Calculated properties

| Formula | Space group | Case | Method | Result |
|---|---|---|---|---|
| Cd$_2$SeTe | R-3m | (0001) plane strained biaxially by +2.4% | DFT-PBEsol | density of states within about 0.2 eV of the Fermi level 0.371 states/eV per atom; mean Fermi velocity 4.167 10⁵ m/s; energy relative to the unstrained cell 7.192 meV/atom; mean in-plane stress, positive in tension 1.839 GPa |
| MoReSe$_4$ | P-6m2 | P = 1.5 GPa | rev-vdW-DF2 | density of states within about 0.2 eV of the Fermi level 0.574 states/eV per atom |
| Pt3Zn3Sn2 | Pm | -0.8% uniaxial strain along [010] | DFT-PBE | density of states within about 0.2 eV of the Fermi level 0.406 states/eV per atom; energy relative to the unstrained cell 0.160 meV/atom; uniaxial stress, positive in tension -0.344 GPa |
| NiAs-type NiSe | - | +2% biaxial strain parallel to (0001), zero out-of-plane strain | DFT-PBEsol | density of states within about 0.2 eV of the Fermi level 0.689 states/eV per atom; energy relative to the unstrained cell 10.70 meV/atom; mean in-plane stress, positive in tension 5.729 GPa |